DFT results

We ran DFT-LDA on C substituting for N (site 7 of 8) in GeSi5N8 (space group Pm) (12.5% C) and found that its net spin magnetisation per cell is 0.981 Bohr magnetons and its maximum atom-resolved spin moment is 0.215 Bohr magnetons. When Na2BaMgPNO8 (space group P3) is calculated with r²SCAN+rVV10, the electron effective mass is 0.62 m_e. We ran r²SCAN+rVV10 on rhombohedral ordered In0.8Al0.2P0.6As0.4(11-20) (space group R3m) (6.2 Å film) (remark: doubtful: it includes the strain energy of another functional's geometry) and found that its γ_surf is 0.82 J/m^2. We ran DFT (r2SCAN) on trigonal NbTa2C3 (space group P-3m1) and found that its density of electronic states g(E) within roughly 0.4 eV on either side of the Fermi level is 0.307 states/eV per atom. When a gallium atom occupying a silicon lattice site (Ga_Si) (site 6 of 9) in monoclinic ordered Ge0.25Si0.75 (space group Cm) (1 in 18) is calculated with DFT (PBE) (remark: doubtful: it includes the strain energy of another functional's geometry), the substitutional energy is 0.43 eV. When a cobalt atom occupying a copper lattice site (Co_Cu) in hexagonal Sn2Cu3Ni3 (space group P-6m2) (16.7% Co) is calculated with DFT (PBEsol) (remark: doubtful), the net spin magnetisation per cell is 0.447 Bohr magnetons and the maximum atom-resolved spin moment is 0.424 Bohr magnetons. When hexagonal Mg4AsBr3Cl2 (space group P-62m) is calculated with DFT (PBEsol), the mean high-frequency relative permittivity is 3.920 and the long-wavelength index of refraction (isotropic average) is 1.980. We ran DFT (r2SCAN) on orthorhombic ordered Ge0.5Si0.5O2 (space group Cmmm) and found that its cell length a is 6.045 angstrom, its lattice parameter b is 6.111 angstrom, its c lattice constant is 2.770 angstrom, its density is 5.346 g/cm^3, its average nearest-neighbor distance ⟨dNN⟩ is 1.803 angstrom and its shortest interatomic distance is 1.792 angstrom. We ran DFT (PBE) on a barium atom occupying a potassium lattice site (Ba_K) (site 2 of 2) in tetragonal KO3 (space group I4/mcm) (1 in 8) and found that its cell length a is 8.761 angstrom, its c lattice constant is 7.236 angstrom, its average bond length at the dopant site (8 nearest neighbors) is 2.819 angstrom and its per-atom volume change ΔV/V0 is -0.583 %. When a neutral arsenic self-interstitial (As_i) in monoclinic ordered Ga0.8Al0.2As (space group Cm) (30-atom cell) is calculated with DFT (r2SCAN), the calculated largest gap near EF is 0.844 eV and the calculated gap between the highest occupied and lowest unoccupied levels is 0.000 eV. In experiments on Ga0.8Al0.2As (alloy, F-43m), the band gap is 1.7 eV (film, host layers of quantum well solar cell). We ran HSE03 on monoclinic ordered Sn0.5Ge0.5O2(010) (space group P21/c) (4.6 Å film) and found that its E_vac − E_CBM is 5.90 eV. When the (010) surface of Al6As3SbP2 (space group Cm) (18.1 Å film) is calculated with DFT (PBE), the calculated band gap is 0.67 eV.